Crystal & Symmetry & Case & Functional & Specific surface energy [J m-2] \\
\hline
Ta2B & I4/mcm & (101) surface & r2SCAN & 3.36 \\